Computed values

r²SCAN run on rhombohedral holmium oxide fluoride(0001), top layer F, then Ho, from the bulk band edges (remark: 4f levels left out) finished: EA = 1.22 eV
r²SCAN run on HfTeO₅(001) (space group C2/c), top layer half a plane of Te, then O finished: surface energy = 1.22 J/m2
HSE run on Ca₄ZrN₄(133) (space group P1̄), top layer Ca₄ZrN₄, then Ca₄ZrN₄, from the bulk band edges finished: ionisation energy = 3.03 eV
r²SCAN run on HgBeSe₂(102) (space group I4̄2d), top layer Se, then Hg₂Be₂Se₂, from the bulk band edges finished: ionisation energy = 5.86 eV
r²SCAN run on SrHf(BO₃)₂(101̄4) (space group R3̄), top layer O, then O and SrHfB₂O₂, from the bulk band edges finished: ionisation energy = 7.00 eV
r2SCAN+rVV10 run on SiS₁.₇₇₈Se₀.₂₂₂ (space group Ibam), randomly mixed alloy finished: formation energy = -0.72 eV per atom
r²SCAN run on Cu₂HgSnSeS₃(111̄) (space group Cm), top layer S, then Cu finished: WF = 6.02 eV
r²SCAN run on 4H-metallic silver(101̄1) (space group P6₃/mmc), top layer half a plane of Ag, then Ag and Ag finished: surface energy = 0.98 J/m2 [experiment: Ag (Fm-3m): mean surface energy 1.1 J/m²]
r²SCAN run on ThSi2-type YSi2 (space group I41/amd), dilute W solute (remark: it replaces Si; with a chemical potential of 0.0 eV for the replaced atom) finished: solution enthalpy referenced to the pure solute element = 1.22 eV
r2SCAN+rVV10 with HSE06 band edges run on hexagonal molybdenum(IV) telluride, F_Te finished: E(0/+1) - E_VBM = 0.76 eV, E_CBM - E(0/+1) = 0.43 eV
HSE run on BaSrHfSnO₆(100) (space group F4̄3m), top layer HfSnO₄, then BaSrO₂, from the bulk band edges finished: ionisation energy = 6.37 eV
HSE run on R-diniobium pentoxide (space group C2/m), Oᵢ finished: E(+2/+3) - E_VBM = 0.91 eV, E_CBM - E(+2/+3) = 2.90 eV, E(0/+2) - E_VBM = 1.12 eV, E_CBM - E(0/+2) = 2.70 eV, E(-2/0) - E_VBM = 2.12 eV, E_CBM - E(-2/0) = 1.70 eV
r²SCAN run on α-quartz silicon(IV) oxide, Zr_Si–v_O pair (remark: Zr_Si–v_O(+2) may not be converged) finished: metastable E(+1/+2) - E_VBM = 2.98 eV
HSE run on BiSbSe₃(103) (space group Pnma), top layer Se, then Se, Se, BiSb (out of BiSbSe) and BiSbSe, from the bulk band edges finished: ionisation energy = 5.56 eV
r²SCAN run on M-type gadolinium orthotantalate(110) (space group C2/c), top layer GdO, then O finished: site-projected magnetic moment of the outermost Gd atoms = 6.79 Bohr magnetons
r²SCAN run on TiCuSi(001) (space group Pnma), top layer Ti, then Si finished: WF = 3.89 eV
r2SCAN with HSE06 band edges run on lithium hydride (LiH) (space group Fm3̄m), Cu_Li finished: N_unpaired (q = +3) = 1, N_unpaired (q = +2) = 0.00, N_unpaired (q = +1) = 1, N_unpaired (q = 0) = 0.00
r²SCAN run on orthorhombic disilicon dinitride oxide, diffusion of interstitial vanadium, doubly positive, unpaired electrons: 3 finished: migration energy barrier along the [0 0 1] direction = 0.70 eV
r²SCAN run on Lu₂Cu₂O₅ (space group Pna2₁), neutral v_Lu, 4a position, fractional coordinates 0.21, 0.22, 0.33, lutetium-rich environment finished: E_f (unrelaxed) = 13.43 eV, Δμ_tot = 1 Bohr magnetons
RPA+ on r2SCAN's orbitals run on zircon-type hafnium(IV) silicate, diffusion of interstitial Au, singly negative (remark: this method missed its lab check) finished: diffusion barrier along [0 0 1] = 0.43 eV
r²SCAN run on CaY2S4 (space group Pnma), neutral Y vacancy, site 4c at 0.35 0.25 0.3, Y-rich finished: E_f (unrelaxed) = 10.64 eV, Δμ_tot = 1 Bohr magnetons
r2SCAN with HSE06 band edges run on Ca₂NbN₃ (space group C2/c), v_Ca, at the allowed chemical potentials that minimize its formation energy finished: formation energy with the Fermi level at midgap = 2.34 eV
r²SCAN run on Sc3FeC4 (space group Immm), (101) surface, ending in half a plane of Sc over Sc and 2 C finished: perpendicular relaxation of the outermost scandium atoms away from the slab's central plane = -0.15 Å
r²SCAN run on SrMo2(PO4)3 (space group R-3c), (01-12) surface, ending in half a plane of Sr over O finished: azimuthally averaged tensile surface stress = 0.1 N/m